Relaxed structures from a DFT study of these cases:
- C on O's site with added H near the interface of amorphous Al2O3 on bixbyite In2O3(001)
- C on O's site near the interface of amorphous Al2O3 on bixbyite In2O3(001)

They can include metastable forms and reference structures, such as a clean host or a free molecule. Learned potentials proposed many of the starting structures, and made any amorphous part.

A periodic cell (Al44CIn48O137, charge -1, net moment 1 μB), relaxed in r2SCAN:
230
Lattice="10.1571 0 0 0 10.1571 0 0 0 26.5713" pbc="T T T"
O 6.572 4.012 0.124
O 1.962 4.545 0.191
O 3.861 9.407 0.33
In 2.633 7.713 0.901
In 0.088 4.944 0.999
In 7.883 2.666 1.133
In 5.269 5.387 1.143
In 7.57 7.705 1.12
In 0.195 9.782 1.058
In 5.259 0.533 1.243
In 2.706 2.803 1.158
O 9.306 1.204 2.097
O 1.167 6.402 2.126
O 6.292 9.066 2.121
O 4.192 4.003 2.22
O 3.97 6.759 2.283
O 1.704 9.124 2.405
O 3.641 1.321 2.522
O 8.759 4.123 2.469
O 6.735 6.286 2.482
O 9.047 8.618 2.458
O 6.49 1.707 2.626
O 1.376 3.601 2.634
In 7.815 0.094 3.311
In 2.638 5.218 3.283
In 0.47 7.736 3.631
In 5.49 7.719 3.627
In 4.902 2.66 3.739
In 9.979 2.663 3.656
In 2.647 0.138 3.958
In 7.774 5.209 4.018
O 3.994 8.705 4.729
O 1.342 1.695 4.817
O 6.431 3.664 4.813
O 9.091 6.792 4.784
O 6.775 9.17 4.835
O 8.733 1.257 4.856
O 3.646 4.13 4.893
O 1.724 6.34 4.862
O 9.199 4.021 5.242
O 6.308 6.425 5.212
O 1.24 9.1 5.196
O 4.087 1.32 5.26
In 0.149 0.491 6.206
In 2.682 2.698 6.207
In 7.772 2.69 6.211
In 5.214 4.889 6.219
In 0.147 5.577 6.203
In 2.665 7.771 6.193
In 7.745 7.769 6.186
In 5.226 9.957 6.181
O 6.328 1.361 7.174
O 1.268 4.048 7.188
O 4.1 6.439 7.179
O 9.173 9.117 7.154
O 6.798 4.128 7.549
O 8.724 6.361 7.537
O 3.64 9.205 7.52
O 1.718 1.283 7.566
O 9.114 1.728 7.628
O 1.331 6.813 7.627
O 6.41 8.749 7.605
O 4.022 3.66 7.662
In 7.746 0.173 8.386
In 2.687 5.253 8.415
In 0.498 2.714 8.745
In 4.865 7.8 8.733
In 9.945 7.793 8.74
In 5.581 2.721 8.774
In 2.695 0.181 9.088
In 7.764 5.261 9.087
O 9.118 3.679 9.846
O 6.419 6.851 9.833
O 1.339 8.773 9.837
O 6.804 1.303 9.944
O 4.031 1.753 9.933
O 8.72 9.234 9.914
O 1.714 4.157 9.964
O 3.647 6.395 9.951
O 1.269 1.393 10.331
O 6.364 4.091 10.309
O 9.186 6.46 10.314
O 4.117 9.178 10.293
In 5.215 0.556 11.34
In 2.695 2.729 11.317
In 7.796 2.733 11.282
In 0.13 4.913 11.287
In 5.269 5.658 11.309
In 2.704 7.841 11.273
In 7.709 7.829 11.282
In 0.134 10.018 11.262
O 4.157 4.072 12.182
O 1.236 6.471 12.325
O 6.284 9.177 12.271
O 9.224 1.397 12.381
O 8.731 4.153 12.602
O 6.801 6.434 12.627
O 9.114 8.781 12.592
O 1.742 9.255 12.558
O 6.45 1.835 12.667
O 1.366 3.691 12.712
O 4.023 6.896 12.695
O 3.646 1.4 12.844
In 7.738 0.141 13.428
In 2.711 5.31 13.351
In 0.432 7.843 13.791
In 4.979 2.841 13.86
In 10.004 2.799 13.933
In 7.884 5.391 14.137
In 5.444 7.833 14.106
In 2.51 0.222 14.196
O 3.799 4.383 14.807
O 7.105 8.985 14.902
O 9.042 7.005 14.952
O 6.766 3.574 15.101
O 0.906 9.356 15.137
O 8.707 1.268 15.197
O 1.243 1.737 15.202
O 9.542 4.427 15.161
O 5.656 1.294 15.274
O 6.133 6.116 15.256
O 1.705 6.55 15.29
C 3.836 8.881 15.377
Al 7.188 1.978 15.826
Al 8.156 8.167 16.021
Al 10.114 0.346 16.15
Al 0.403 5.494 16.11
Al 4.577 0.394 16.348
Al 6.157 4.759 16.342
Al 3.292 4.848 16.415
Al 2.559 7.735 16.439
O 1.657 4.188 16.502
O 3.497 1.687 16.937
Al 1.814 2.378 16.893
O 9.248 9.168 16.989
O 4.741 4.057 17.154
O 7.568 4.777 17.392
O 3.356 6.331 17.395
O 9.927 6.523 17.423
O 7.253 7.494 17.361
O 5.64 9.854 17.55
O 0.571 1.256 17.586
O 7.329 2.002 17.58
O 1.667 8.582 17.732
Al 8.28 6.217 18.13
Al 4.058 2.998 18.48
Al 8.028 3.421 18.496
Al 10.129 8.14 18.467
Al 6.018 8.211 18.508
O 2.251 3.008 18.625
Al 6.531 0.754 18.742
O 9.582 4.118 18.874
O 4.197 8.137 19.033
Al 4.133 6.29 19.135
O 5.96 6.411 19.155
Al 0.78 0.832 19.321
Al 2.585 8.762 19.255
O 4.986 1.716 19.402
Al 0.964 3.732 19.633
O 4.212 4.473 19.606
O 8.848 7.101 19.56
O 6.9 9.321 19.559
O 9.826 9.618 19.605
O 2.474 0.311 19.707
O 6.818 3.761 19.683
O 1.507 7.603 20.012
O 7.678 1.375 20.064
O 0.324 2.189 20.341
Al 5.989 5.141 20.457
Al 8.282 9.829 20.638
O 1.824 4.876 20.697
Al 3.905 1.014 20.778
Al 6.46 2.493 20.927
O 4.162 6.323 21.071
Al 1.407 6.492 21.347
Al 8.455 6.831 21.257
Al 3.587 4.326 21.443
O 3.07 2.461 21.514
O 7.215 5.688 21.644
Al 9.309 2.283 21.693
O 3.697 9.467 21.748
O 5.51 1.185 21.77
O 5.414 3.943 21.76
O 7.84 8.414 21.834
O 9.931 6.185 22.008
O 9.141 0.533 22.067
O 7.758 2.964 22.088
Al 3.972 7.699 22.155
O 0.226 3.397 22.633
O 2.311 7.332 22.686
Al 1.937 2.815 22.935
O 1.477 0.927 22.973
Al 6.872 4.246 23.026
O 2.876 4.435 23.136
Al 2.912 10.107 23.186
Al 10.15 0.036 23.408
Al 9.937 4.988 23.369
Al 6.901 8.31 23.354
Al 5.689 1.171 23.503
O 5.185 7.721 23.46
O 0.093 8.524 23.94
O 6.848 10.01 24.026
O 4.07 0.873 24.133
O 8.394 4.691 24.107
O 6.079 5.376 24.145
O 6.135 2.718 24.164
O 7.914 7.37 24.428
Al 1.726 7.61 24.439
O 0.868 5.842 24.507
O 2.491 9.256 24.621
O 1.721 2.984 24.722
O 9.474 0.996 24.803
Al 4.838 6.367 24.88
Al 2.434 4.773 25.01
Al 7.47 5.77 25.232
O 3.131 6.756 25.302
Al 7.901 0.323 25.392
Al 9.43 7.745 25.381
Al 0.459 2.165 25.601
Al 5.333 3.225 25.632
O 4.226 4.61 25.628
Al 3.198 0.399 25.735
O 6.034 6.753 26.264
O 0.857 8.028 26.316
O 8.59 9.113 26.313
O 4.233 1.953 26.433
O 6.928 1.161 26.531
O 8.784 6.307 26.511
O 1.575 1.069 26.559
O 9.592 3.17 26.561

A periodic cell (Al44CIn48O137, charge +3, net moment 1 μB), relaxed in r2SCAN:
230
Lattice="10.1571 0 0 0 10.1571 0 0 0 26.5713" pbc="T T T"
O 6.611 4.058 0.095
O 1.988 4.552 0.213
O 3.888 9.42 0.316
In 2.664 7.739 0.935
In 0.115 4.952 1.035
In 7.898 2.688 1.136
In 7.612 7.727 1.143
In 0.224 9.81 1.078
In 5.284 0.539 1.244
In 2.732 2.809 1.182
In 5.321 5.405 1.182
O 9.321 1.226 2.09
O 1.203 6.425 2.127
O 6.32 9.081 2.123
O 4.225 4.011 2.216
O 4.005 6.77 2.298
O 1.731 9.139 2.408
O 3.665 1.326 2.52
O 8.779 4.134 2.474
O 6.774 6.307 2.496
O 9.081 8.64 2.461
O 6.512 1.721 2.611
O 1.397 3.617 2.643
In 7.832 0.107 3.306
In 2.667 5.23 3.283
In 0.49 7.743 3.634
In 5.516 7.731 3.63
In 4.924 2.66 3.735
In 9.999 2.67 3.651
In 2.671 0.145 3.959
In 7.796 5.211 4.021
O 4.017 8.709 4.744
O 1.357 1.694 4.822
O 6.447 3.666 4.81
O 9.114 6.793 4.787
O 6.799 9.177 4.842
O 8.754 1.253 4.855
O 3.66 4.13 4.893
O 1.743 6.336 4.872
O 9.216 4.015 5.246
O 6.325 6.428 5.22
O 1.264 9.098 5.199
O 4.103 1.323 5.266
In 0.161 0.482 6.182
In 2.692 2.697 6.189
In 7.786 2.679 6.18
In 5.225 4.889 6.194
In 0.167 5.57 6.18
In 2.683 7.768 6.177
In 7.762 7.764 6.169
In 5.238 9.95 6.164
O 6.343 1.344 7.165
O 1.271 4.042 7.201
O 4.11 6.427 7.187
O 9.2 9.106 7.162
O 6.8 4.102 7.538
O 8.751 6.354 7.537
O 3.649 9.196 7.549
O 1.721 1.273 7.585
O 9.116 1.716 7.627
O 1.363 6.817 7.645
O 6.426 8.738 7.614
O 4.021 3.652 7.665
In 7.768 0.152 8.341
In 2.691 5.237 8.382
In 0.501 2.685 8.713
In 5.578 2.683 8.707
In 4.87 7.787 8.697
In 9.976 7.78 8.706
In 7.781 5.22 9.027
In 2.683 0.165 9.082
O 6.413 6.798 9.804
O 6.814 1.254 9.928
O 4.032 1.745 9.941
O 9.127 3.645 9.855
O 1.33 8.758 9.939
O 8.74 9.216 9.913
O 1.727 4.126 9.971
O 3.636 6.374 9.962
O 6.365 4.025 10.287
O 9.207 6.422 10.298
O 4.083 9.152 10.333
O 1.26 1.365 10.387
In 5.238 0.524 11.24
In 7.787 2.69 11.225
In 0.155 4.867 11.228
In 5.233 5.57 11.174
In 7.76 7.766 11.163
In 2.681 2.731 11.289
In 2.699 7.811 11.273
In 0.103 9.988 11.269
O 4.107 4.106 12.219
O 1.269 6.403 12.243
O 6.305 9.089 12.172
O 9.175 1.341 12.392
O 6.855 6.246 12.524
O 6.417 1.797 12.637
O 8.792 4.09 12.611
O 9.07 8.735 12.631
O 4.035 6.92 12.73
O 3.623 1.395 12.845
O 1.405 3.642 12.824
O 1.613 9.164 12.82
In 7.659 0.111 13.371
In 2.691 5.35 13.449
In 0.356 7.628 13.714
In 5.735 7.58 13.711
In 4.933 2.867 13.762
In 9.973 2.733 13.851
In 7.915 5.241 14.121
In 2.489 0.32 14.16
O 8.883 6.958 14.815
O 6.842 8.969 14.842
O 3.864 4.456 14.9
O 6.626 3.646 15.041
O 1.718 6.69 15.07
O 8.472 1.211 15.179
O 0.882 1.257 15.151
O 5.603 1.359 15.22
O 6.292 6.241 15.339
O 9.274 4.039 15.372
C 3.873 9.025 15.45
O 3.975 7.865 15.585
Al 7.091 2.092 15.773
Al 7.915 8.022 15.844
Al 9.751 0.516 16.216
Al 6.063 4.794 16.296
Al 4.671 0.487 16.355
O 3.182 1.33 16.395
O 1.54 3.873 16.366
Al 3.177 4.601 16.49
O 9.271 9.034 16.616
Al 10.068 4.67 16.793
Al 1.641 6.971 16.806
Al 1.756 2.154 16.916
O 4.728 3.96 17.206
O 0.033 6.386 17.276
O 7.527 4.851 17.405
O 7.239 7.716 17.43
O 7.26 2.073 17.528
O 0.41 1.216 17.641
O 2.929 5.987 17.577
O 5.642 9.964 17.576
O 1.432 8.468 17.76
Al 9.789 8.131 18.256
O 9.755 3.893 18.424
Al 7.58 6.303 18.415
O 2.392 2.927 18.518
Al 7.979 3.403 18.509
Al 5.888 8.351 18.537
Al 4.161 3.201 18.713
Al 6.494 0.854 18.77
O 4.13 8.105 18.777
Al 2.539 8.745 19.142
O 6.037 6.526 19.203
Al 0.649 0.731 19.378
O 4.927 1.74 19.358
Al 3.668 6.379 19.363
O 8.853 6.977 19.455
O 9.659 9.519 19.509
Al 1.069 3.627 19.57
O 6.765 9.43 19.64
O 2.355 0.247 19.66
O 6.818 3.911 19.696
O 4.2 4.611 19.729
O 7.697 1.505 19.972
O 2.102 7.275 20.015
O 0.284 2.202 20.286
O 1.84 4.79 20.633
Al 5.903 5.337 20.608
Al 8.193 9.862 20.689
Al 3.965 0.996 20.818
Al 6.534 2.611 20.976
O 4.383 6.45 21.127
Al 8.527 6.844 21.269
O 3.093 2.437 21.484
Al 3.648 4.205 21.542
Al 1.537 6.379 21.452
O 5.59 1.245 21.733
O 7.279 5.727 21.655
O 3.724 9.53 21.731
Al 9.376 2.31 21.758
O 5.452 3.968 21.791
O 7.872 8.419 21.806
O 9.176 0.547 22.005
O 10.01 6.186 21.969
O 7.833 3.02 22.09
Al 4.026 7.772 22.231
O 0.273 3.44 22.615
O 2.37 7.351 22.709
O 1.472 0.957 22.919
Al 1.94 2.816 22.977
Al 6.932 4.247 23.12
O 2.856 4.455 23.092
Al 2.918 0.002 23.187
Al 0.004 0.045 23.416
Al 9.967 5.013 23.409
Al 6.947 8.322 23.384
Al 5.729 1.194 23.503
O 5.228 7.797 23.51
O 0.119 8.539 23.919
O 6.912 10.047 23.988
O 4.087 0.94 24.086
O 6.173 2.755 24.145
O 8.432 4.702 24.137
O 6.122 5.435 24.133
O 7.968 7.377 24.425
O 0.921 5.858 24.492
Al 1.758 7.648 24.495
O 2.522 9.3 24.604
O 1.738 3.011 24.728
O 9.493 1.046 24.763
Al 4.872 6.377 24.923
Al 2.46 4.812 25.066
Al 7.495 5.789 25.284
O 3.163 6.77 25.312
Al 7.932 0.361 25.398
Al 9.459 7.776 25.401
Al 0.479 2.191 25.626
Al 5.362 3.228 25.646
O 4.253 4.612 25.576
Al 3.224 0.433 25.748
O 6.071 6.764 26.282
O 0.909 8.042 26.283
O 8.629 9.155 26.31
O 4.248 1.963 26.42
O 6.923 1.213 26.491
O 8.823 6.34 26.524
O 1.593 1.085 26.554
O 9.604 3.201 26.559

A periodic cell (Al44CIn48O137, charge +2), relaxed in r2SCAN:
230
Lattice="10.1571 0 0 0 10.1571 0 0 0 26.5713" pbc="T T T"
O 6.611 4.04 0.102
O 1.991 4.545 0.205
O 3.892 9.413 0.321
In 2.666 7.729 0.928
In 0.117 4.941 1.028
In 7.902 2.675 1.131
In 7.611 7.716 1.135
In 0.224 9.801 1.072
In 5.287 0.533 1.242
In 2.732 2.802 1.176
In 5.316 5.394 1.17
O 9.321 1.215 2.09
O 1.199 6.415 2.123
O 6.32 9.071 2.118
O 4.221 4.005 2.215
O 4.002 6.761 2.291
O 1.727 9.129 2.403
O 3.661 1.317 2.518
O 8.775 4.126 2.47
O 6.768 6.298 2.49
O 9.077 8.631 2.457
O 6.51 1.714 2.611
O 1.392 3.609 2.636
In 7.828 0.097 3.306
In 2.661 5.223 3.28
In 0.482 7.732 3.631
In 5.508 7.725 3.625
In 4.916 2.652 3.734
In 9.992 2.665 3.65
In 2.662 0.137 3.956
In 7.785 5.203 4.017
O 4.003 8.699 4.735
O 1.345 1.685 4.813
O 6.436 3.661 4.808
O 9.101 6.787 4.783
O 6.785 9.171 4.836
O 8.742 1.25 4.852
O 3.65 4.123 4.888
O 1.732 6.328 4.865
O 9.203 4.009 5.242
O 6.31 6.42 5.213
O 1.248 9.091 5.194
O 4.09 1.316 5.26
In 0.145 0.475 6.183
In 2.677 2.691 6.187
In 7.771 2.676 6.185
In 5.21 4.885 6.198
In 0.151 5.564 6.182
In 2.667 7.761 6.179
In 7.745 7.758 6.169
In 5.221 9.942 6.164
O 6.323 1.343 7.16
O 1.256 4.033 7.19
O 4.094 6.424 7.189
O 9.174 9.102 7.155
O 6.784 4.101 7.539
O 8.724 6.345 7.533
O 3.631 9.194 7.534
O 1.701 1.271 7.566
O 9.097 1.709 7.624
O 1.337 6.802 7.633
O 6.404 8.731 7.608
O 4.007 3.651 7.655
In 7.739 0.152 8.348
In 2.673 5.231 8.387
In 0.481 2.683 8.713
In 5.559 2.684 8.719
In 4.845 7.79 8.707
In 9.943 7.769 8.706
In 7.75 5.227 9.042
In 2.656 0.164 9.072
O 9.099 3.644 9.849
O 6.383 6.806 9.817
O 6.785 1.26 9.929
O 4 1.746 9.92
O 1.3 8.762 9.869
O 8.696 9.206 9.907
O 1.703 4.117 9.957
O 3.618 6.37 9.964
O 6.339 4.039 10.292
O 9.165 6.423 10.302
O 4.055 9.152 10.317
O 1.228 1.366 10.362
In 7.764 2.701 11.239
In 0.127 4.857 11.229
In 5.21 5.583 11.211
In 2.651 7.811 11.248
In 7.713 7.776 11.191
In 0.057 9.991 11.245
In 5.189 0.535 11.257
In 2.656 2.722 11.295
O 4.083 4.106 12.222
O 1.246 6.39 12.198
O 6.253 9.111 12.197
O 9.155 1.355 12.393
O 6.387 1.818 12.626
O 8.762 4.104 12.622
O 6.803 6.286 12.56
O 9.013 8.744 12.634
O 1.524 9.137 12.665
O 3.588 1.379 12.813
O 1.374 3.649 12.798
O 3.99 6.953 12.755
In 7.626 0.141 13.381
In 2.663 5.34 13.453
In 0.325 7.609 13.675
In 4.894 2.842 13.787
In 5.667 7.629 13.773
In 9.976 2.747 13.88
In 2.474 0.161 14.095
In 7.888 5.268 14.135
O 8.854 6.984 14.819
O 3.865 4.439 14.894
O 6.843 8.999 14.862
O 6.644 3.672 15.047
O 1.655 6.577 14.998
O 0.957 1.314 15.175
O 8.521 1.253 15.177
O 5.671 1.363 15.197
O 6.191 6.266 15.345
O 9.306 4.111 15.372
C 3.682 9.137 15.572
Al 7.128 2.124 15.781
Al 7.953 8.091 15.857
O 3.428 8.077 16.118
Al 9.81 0.549 16.21
Al 4.747 0.435 16.311
Al 6.047 4.816 16.292
O 1.579 3.861 16.35
Al 3.198 4.587 16.498
O 3.35 1.415 16.579
O 9.315 9.068 16.605
Al 1.819 7.093 16.713
Al 0.018 4.753 16.754
Al 1.817 2.134 16.883
O 4.753 3.966 17.206
O 0.16 6.468 17.24
O 7.518 4.894 17.384
O 7.257 7.733 17.419
O 7.316 2.096 17.539
O 0.459 1.227 17.645
O 2.946 5.964 17.594
O 5.714 9.971 17.58
O 1.474 8.516 17.8
Al 9.883 8.108 18.242
O 9.789 3.966 18.391
Al 7.604 6.333 18.4
O 2.396 2.948 18.527
Al 8.019 3.476 18.452
Al 5.908 8.362 18.54
Al 4.167 3.162 18.68
Al 6.542 0.851 18.777
O 4.166 8.099 18.855
O 6.085 6.534 19.224
Al 2.577 8.759 19.173
Al 0.686 0.737 19.369
O 4.984 1.755 19.392
Al 3.658 6.352 19.356
O 8.897 6.963 19.44
Al 1.081 3.65 19.543
O 9.702 9.514 19.512
O 2.396 0.265 19.702
O 6.89 3.905 19.699
O 4.24 4.582 19.709
O 6.795 9.414 19.654
O 7.726 1.464 20.012
O 2.113 7.283 20.031
O 0.291 2.22 20.261
O 1.868 4.793 20.631
Al 5.933 5.311 20.583
Al 8.231 9.85 20.679
Al 3.978 0.995 20.817
Al 6.548 2.586 20.958
O 4.375 6.394 21.139
Al 8.543 6.829 21.247
Al 1.551 6.375 21.45
O 3.115 2.438 21.498
Al 3.671 4.218 21.529
O 5.597 1.232 21.747
Al 9.377 2.301 21.725
O 7.291 5.721 21.663
O 3.749 9.511 21.741
O 5.478 3.954 21.781
O 7.908 8.405 21.805
O 9.21 0.538 22.006
O 10.024 6.173 21.965
O 7.839 3.001 22.097
Al 4.04 7.75 22.215
O 0.282 3.423 22.607
O 2.384 7.342 22.715
O 1.501 0.946 22.93
Al 1.957 2.81 22.961
Al 6.941 4.24 23.1
O 2.874 4.452 23.095
Al 2.944 10.142 23.19
Al 0.028 0.04 23.411
Al 9.978 4.997 23.396
Al 6.966 8.308 23.366
Al 5.746 1.183 23.503
O 5.245 7.776 23.499
O 0.132 8.531 23.921
O 6.927 10.03 23.986
O 4.11 0.915 24.104
O 8.444 4.692 24.132
O 6.13 5.413 24.137
O 6.183 2.742 24.151
O 7.976 7.366 24.425
O 0.925 5.848 24.489
Al 1.769 7.638 24.487
O 2.529 9.29 24.61
O 1.747 3.003 24.72
O 9.508 1.029 24.767
Al 4.883 6.373 24.91
Al 2.468 4.8 25.053
Al 7.506 5.778 25.272
O 3.174 6.764 25.311
Al 7.944 0.345 25.392
Al 9.469 7.762 25.394
Al 0.489 2.183 25.616
Al 5.367 3.222 25.64
O 4.259 4.606 25.583
Al 3.234 0.423 25.746
O 6.078 6.755 26.277
O 0.914 8.031 26.284
O 8.638 9.139 26.308
O 4.256 1.958 26.424
O 6.938 1.19 26.495
O 8.829 6.326 26.521
O 1.601 1.079 26.554
O 9.613 3.186 26.557

A periodic cell (Al44CIn48O137, charge +2), relaxed in r2SCAN:
230
Lattice="10.1571 0 0 0 10.1571 0 0 0 26.5713" pbc="T T T"
O 6.537 4.075 0.107
O 1.995 4.551 0.291
O 3.902 9.487 0.343
In 2.695 7.793 0.957
In 7.901 2.719 1.111
In 0.106 4.981 1.087
In 7.625 7.775 1.147
In 0.234 9.855 1.07
In 5.312 0.59 1.244
In 2.727 2.805 1.24
In 5.364 5.452 1.253
O 9.33 1.264 2.084
O 1.216 6.461 2.139
O 6.327 9.115 2.129
O 4.227 4.049 2.226
O 4.022 6.808 2.329
O 1.736 9.186 2.41
O 3.68 1.35 2.541
O 8.758 4.153 2.476
O 6.808 6.357 2.521
O 9.091 8.682 2.469
O 6.524 1.762 2.615
O 1.387 3.649 2.682
In 7.837 0.138 3.313
In 2.672 5.262 3.303
In 0.489 7.775 3.643
In 9.989 2.687 3.67
In 5.529 7.775 3.656
In 4.93 2.687 3.753
In 2.675 0.167 3.98
In 7.798 5.234 4.047
O 1.353 1.708 4.824
O 6.449 3.69 4.821
O 9.114 6.817 4.793
O 4.012 8.733 4.753
O 6.799 9.205 4.849
O 8.75 1.277 4.86
O 3.662 4.149 4.899
O 1.739 6.361 4.876
O 6.321 6.448 5.23
O 1.259 9.117 5.204
O 4.105 1.346 5.274
O 9.21 4.035 5.253
In 0.155 0.496 6.198
In 2.686 2.713 6.201
In 7.78 2.698 6.204
In 5.221 4.908 6.218
In 0.163 5.588 6.194
In 2.676 7.785 6.195
In 7.757 7.783 6.186
In 5.23 9.969 6.186
O 6.338 1.362 7.173
O 1.261 4.05 7.197
O 4.1 6.444 7.191
O 9.187 9.12 7.163
O 6.791 4.116 7.548
O 8.732 6.358 7.539
O 3.643 9.212 7.543
O 1.714 1.286 7.574
O 9.107 1.724 7.631
O 1.346 6.818 7.639
O 6.413 8.751 7.619
O 4.017 3.669 7.664
In 7.752 0.165 8.364
In 2.679 5.243 8.395
In 0.493 2.694 8.728
In 5.564 2.692 8.733
In 4.857 7.8 8.717
In 9.952 7.779 8.717
In 2.665 0.173 9.084
In 7.766 5.23 9.054
O 6.394 6.803 9.812
O 6.789 1.259 9.942
O 4.011 1.746 9.921
O 9.105 3.644 9.856
O 1.313 8.766 9.874
O 8.708 9.209 9.913
O 1.714 4.124 9.967
O 3.624 6.374 9.956
O 6.349 4.035 10.297
O 9.185 6.423 10.307
O 4.065 9.153 10.321
O 1.235 1.371 10.368
In 0.137 4.856 11.244
In 5.212 5.575 11.209
In 7.723 7.771 11.194
In 5.194 0.531 11.276
In 2.669 2.723 11.305
In 7.767 2.691 11.251
In 2.664 7.809 11.254
In 0.076 9.988 11.256
O 4.101 4.089 12.232
O 1.257 6.388 12.228
O 6.26 9.092 12.197
O 9.16 1.338 12.398
O 6.825 6.263 12.54
O 8.775 4.08 12.613
O 9.03 8.738 12.63
O 6.402 1.797 12.654
O 4.021 6.915 12.711
O 1.549 9.136 12.668
O 3.599 1.373 12.797
O 1.382 3.652 12.806
In 7.634 0.108 13.391
In 2.684 5.349 13.451
In 0.345 7.63 13.69
In 4.89 2.808 13.809
In 5.688 7.587 13.769
In 9.994 2.708 13.867
In 2.563 0.102 14.117
In 7.893 5.234 14.118
O 8.89 6.947 14.806
O 3.844 4.433 14.894
O 6.878 8.948 14.859
O 6.616 3.602 15.065
O 1.701 6.682 15.052
O 8.511 1.206 15.197
O 0.972 1.277 15.175
O 5.628 1.274 15.235
O 9.265 4.048 15.343
O 6.292 6.207 15.32
O 4.011 7.817 15.576
C 3.898 9.007 15.581
Al 7.092 2.047 15.791
Al 7.968 8.027 15.861
Al 9.818 0.507 16.203
O 1.533 3.856 16.329
Al 6.065 4.784 16.295
Al 4.689 0.421 16.418
Al 3.166 4.578 16.49
O 3.352 1.463 16.613
O 9.337 9.026 16.621
Al 10.088 4.678 16.738
Al 1.791 2.12 16.848
Al 1.64 6.982 16.788
O 4.733 3.989 17.198
O 0.022 6.391 17.247
O 7.512 4.866 17.409
O 7.279 7.711 17.441
O 0.464 1.191 17.637
O 7.264 2.051 17.555
O 2.844 5.937 17.595
O 5.667 9.922 17.662
O 1.48 8.422 17.843
Al 9.849 8.138 18.294
O 9.734 3.883 18.351
Al 7.68 6.319 18.419
O 2.38 2.927 18.49
Al 7.971 3.428 18.461
Al 4.151 3.128 18.64
Al 5.896 8.284 18.61
Al 6.531 0.813 18.816
O 4.138 7.956 18.855
Al 2.599 8.711 19.233
O 6.225 6.565 19.326
Al 0.715 0.739 19.365
O 4.978 1.75 19.405
Al 1.045 3.652 19.445
Al 3.359 6.197 19.436
O 8.959 6.966 19.482
O 9.705 9.538 19.519
O 2.423 0.252 19.691
O 6.894 3.897 19.732
O 4.269 4.54 19.69
O 6.797 9.394 19.7
O 7.734 1.465 20.033
O 2.101 7.364 20.233
O 0.318 2.227 20.252
O 1.854 4.962 20.253
Al 5.967 5.338 20.597
Al 8.248 9.825 20.701
Al 3.974 1 20.822
Al 6.537 2.591 20.976
O 4.326 6.328 21.166
Al 8.615 6.801 21.288
O 3.132 2.48 21.512
Al 3.749 4.226 21.468
Al 1.68 6.215 21.642
Al 9.331 2.292 21.671
O 7.341 5.696 21.707
O 5.585 1.248 21.76
O 5.491 3.975 21.815
O 7.952 8.382 21.831
O 3.755 9.536 21.759
O 9.227 0.537 22.007
O 10.086 6.138 22.032
O 7.813 2.977 22.13
Al 4.032 7.758 22.199
O 0.204 3.428 22.562
O 2.551 4.699 22.684
O 2.429 7.394 22.836
O 1.52 1 22.942
Al 1.883 2.885 22.858
Al 6.973 4.265 23.118
Al 2.958 0.018 23.213
Al 0.048 0.081 23.422
Al 9.991 4.992 23.446
Al 6.982 8.314 23.373
Al 5.768 1.205 23.514
O 5.252 7.782 23.484
O 0.139 8.577 23.954
O 6.949 10.048 23.986
O 4.137 0.942 24.124
O 6.194 2.765 24.167
O 8.458 4.698 24.185
O 6.154 5.441 24.158
O 7.983 7.389 24.456
Al 1.784 7.723 24.545
O 1.73 3.173 24.629
O 0.907 5.897 24.572
O 2.516 9.374 24.659
O 9.531 1.086 24.772
Al 4.866 6.389 24.904
Al 2.381 4.908 25.19
O 4.161 4.616 25.336
Al 7.508 5.809 25.296
Al 7.968 0.383 25.387
O 3.167 6.83 25.431
Al 9.479 7.792 25.413
Al 0.513 2.278 25.583
Al 5.31 3.289 25.597
Al 3.255 0.495 25.761
O 6.05 6.765 26.295
O 0.913 8.093 26.324
O 8.648 9.178 26.314
O 4.254 2.029 26.436
O 1.625 1.188 26.532
O 6.964 1.212 26.503
O 9.625 3.254 26.552
O 8.823 6.362 26.557
